{"compound": "TiHf2NbO8", "space_group": "P2, monoclinic", "method": "DFT (PBE)", "magnetic moment [μB per atom]": 0.06}